Formula, Space group, Case, Functional, Result
tetragonal Mg2Cd3TeS4, I-4m2, "tellurium on the sulfur site, site 4f at 0 0.5 0.64, in the growth that favours it most", r2SCAN+rVV10 with HSE06 band edges, "formation energy (charge 0, Fermi level at VBM) 0.49 eV"
orthorhombic CoPt3O6(0 2 1) slab, Cmmm, "outermost layer 2 O, subsurface O, from the bulk band edges", r2SCAN+U, VBM depth below vacuum 5.62 eV